{"formula": "baddeleyite-type hafnium dioxide", "case": "point defect P_Hf, M_tot = 0 μ_B at q = +1, M_tot = 1 μ_B at q = 0, metastable state at q = +1", "xc": "DD-r²SCAN", "remark": "one charge is never the lowest (negative U); such values missed their lab check", "vertical absorption energy for exciting an electron from the defect at charge 0 to the conduction band [eV]": 5.86}